compound  case  method  remark  initial-state contribution to the O 1s binding energy shift from the average over O atoms in the defect-free film [eV]  initial-state oxygen 1s core-electron binding energy minus that of the same atom without the defect [eV]
amorphous phase of In-Ga-Zn-O with 2:1:1 cation stoichiometry  O atom (bonded to 2 In, 1 Ga and 1 Zn; 3.29 Å from the defect) at an O vacancy (charge 0; the missing O was bonded to 2 In, 1 Ga and 1 Zn; nearest metals Ga at 2.2 Å, Zn at 2.2 Å, In at 2.3 Å, In at 2.6 Å and In at 3.0 Å)  r²SCAN  not checked against measurements; a learned potential made the glass; includes a lasting rearrangement of the glass; with the core hole its sign may differ  0.12  0.24
amorphous phase of In-Ga-Zn-O with 1:4:1 cation stoichiometry  O atom (bonded to 2 Ga and 1 Zn; 2.84 Å from the defect) at an O vacancy (charge 0; the missing O was bonded to 3 Ga; nearest metals Ga at 1.5 Å, Ga at 1.7 Å, Ga at 2.5 Å, Ga at 3.3 Å and Ga at 3.5 Å)  r²SCAN  not checked against measurements; a learned potential made the glass; with the core hole its sign may differ  -0.42  0.12
amorphous phase of In-Ga-Zn-O with 1:2:1 cation stoichiometry  O atom (bonded to 1 In, 1 Ga and 2 Zn; to 1 In, 1 Ga and 1 Zn without the defect; 3.02 Å from the defect) at an O vacancy with one H 3.9 Å away (charge -1; as H on metal; the missing O was bonded to 1 In and 2 Ga; the metals nearest to the vacant site are In at 1.4 Å, Ga at 1.7 Å, Zn at 2.2 Å, Ga at 2.8 Å and Zn at 3.6 Å)  r²SCAN  not checked against measurements; a learned potential made the glass; metals trap two of the electrons, and in HSE06 such forms are almost never as stable as charge +1; without the cell's charged background, about 0.2 eV higher per unit of positive charge; with the core hole its sign may differ  -0.15  -0.20
amorphous indium zinc oxide with an atomic In:Zn ratio of 2:1  O atom (bonded to 4 In; 3.53 Å from the defect) at an O vacancy (charge +2; the missing O was bonded to 2 In and 2 Zn; nearest metals Zn at 2.0 Å, In at 2.2 Å, Zn at 2.3 Å, In at 2.4 Å and In at 3.6 Å)  r²SCAN  not checked against measurements; a learned potential made the glass; includes a lasting rearrangement of the glass; without the cell's charged background, about 0.2 eV higher per unit of positive charge; with the core hole its sign may differ  0.30  -0.06
amorphous In-Ga-Zn oxide (In:Ga:Zn = 5:1:6)  O atom (bonded to 3 In and 1 Zn; 3.96 Å from the defect) at interstitial H (charge +1; as a hydroxyl; nearest metals Zn at 2.2 Å, In at 2.5 Å, Zn at 2.5 Å, In at 2.5 Å and In at 2.6 Å)  r²SCAN  not checked against measurements; a learned potential made the glass; without the cell's charged background, about 0.2 eV higher per unit of positive charge; with the core hole its sign may differ  0.14  -0.01
amorphous gallium zinc oxide with an atomic Ga:Zn ratio of 5:1  O atom (bonded to 2 Ga and 1 Zn; 2.83 Å from the defect) at interstitial H (charge -1; as H on metal; nearest metals Ga at 1.6 Å, Zn at 2.2 Å, Zn at 2.8 Å, Ga at 2.9 Å and Ga at 3.0 Å)  r²SCAN  not checked against measurements; a learned potential made the glass; usually not the lowest form at this charge; without the cell's charged background, about 0.2 eV higher per unit of positive charge; with the core hole its sign may differ  -0.09  -0.13
amorphous indium zinc oxide with an atomic In:Zn ratio of 1:2  O atom (bonded to 1 In and 3 Zn; 2.68 Å from the defect) at interstitial H (charge +1; as a hydroxyl; nearest metals Zn at 2.2 Å, Zn at 2.5 Å, In at 2.6 Å, In at 2.6 Å and In at 2.8 Å)  r²SCAN  not checked against measurements; a learned potential made the glass; without the cell's charged background, about 0.2 eV higher per unit of positive charge; with the core hole its sign may differ  -0.06  0.11
amorphous indium gallium oxide with an atomic In:Ga ratio of 1:5  O atom (bonded to 1 In and 2 Ga; 2.44 Å from the defect) at interstitial H (charge -1; as H on metal; nearest metals Ga at 1.5 Å, Ga at 2.6 Å, Ga at 2.7 Å, In at 2.8 Å and Ga at 3.1 Å)  r²SCAN  not checked against measurements; a learned potential made the glass; usually not the lowest form at this charge; includes a lasting rearrangement of the glass; without the cell's charged background, about 0.2 eV higher per unit of positive charge; with the core hole its sign may differ  -0.04  0.00